Simulation summary

When the (10-14) surface of ZrTaC2 (space group R-3m) (sites: 1) is calculated with RPA, on RPBE's structures, the H adsorption energy (RPA) is 0.08 eV.

We ran r2SCAN+rVV10 on the protactinium iron antimonide PaFeSb₂ (space group P4/nmm) and found that its ΔEf is -0.41 eV per atom.

When the magnesium vanadium oxide MgV₄O₁₀ (space group P-1) is calculated with r2SCAN, the volume per atom is 12.1 Å³ per atom.

We ran r2SCAN on Ta₅MnRu₆ intermetallic (space group Immm) and found that its crystal density is 14.03 g/cm³, its energy relative to competing phases is 20 meV atom⁻¹, its energy of cohesion is 7.14 eV per atom and its electronic density of states at the Fermi level N(EF) is 0.73 per eV per atom.

We ran r2SCAN+U+rVV10 on the nickel molybdenum oxide Ni₇MoO₁₆ (space group P-1) and found that its crystal density is 5.22 g/cm³ and its energy relative to competing phases is 258 meV atom⁻¹.

When P₂SSc₃(0 1 0) surface (space group Immm) is calculated with r2SCAN, the surface energy γ is 0.78 J/m2.

When niobium(V) oxide (space group C2) is calculated with r2SCAN, the ΔEf is -2.54 eV per atom. Experiment gives Nb2O5 (high-temperature form, P2/m) a formation enthalpy of -454 kcal/mol (298 K).

We ran r2SCAN on Ti5VC3 (space group C2/m) (remark: the magnetic order is undecided) and found that its maximum local magnetic moment is 0.20 μ_B, its volume magnetization μ0M is 0.00 T, its absolute spin polarisation at the Fermi level is 0.00 % and its FM stabilisation energy against the most favourable competing order is -2 meV per magnetic atom.

We ran r2SCAN on Pd2Au3 (space group Cmcm) and found that its magnetization M is 0.00 μB/atom.

We ran r2SCAN+U on the lutetium copper vanadium oxide Lu₂₄Cu₇VO₄₈ (space group P1) and found that its crystal density is 9.26 g/cm³ and its energy relative to competing phases is 73 meV atom⁻¹.

When the titanium molybdenum nitride Ti₇MoN₈ (space group Fm-3m) is calculated with PBEsol, the calculated band gap is 0.00 eV.

When Ba2Ni2Rh (space group P-3m1) is calculated with r2SCAN, the crystal density is 5.57 g/cm³, the energy relative to competing phases is 17 meV atom⁻¹, the energy of cohesion is 3.89 eV per atom and the electronic density of states at the Fermi level N(EF) is 0.60 per eV per atom.